intermetallic NiSn$_{2}$ in Fm$\bar{3}$m, cubic; MACE-MPA-0 (machine-learned potential); volume 21.0 Å³ per atom